## vanadium disulfide in R3̄m, No. 166
HSE06 results
computed layer band gap: 0.58 eV

## SbTeSe in C2/m, No. 12
HSE06 results
computed layer band gap: 1.46 eV